According to HSE12s, CsNaPdH2 [I4mm] (+1.5% biaxial strain in the (001) plane) has a calculated minimum direct band gap of 1.620 eV.
According to HSE06+D3, AsF3 (trifluoroarsine) [Ama2, No. 40] has a calculated minimum direct band gap of 7.127 eV.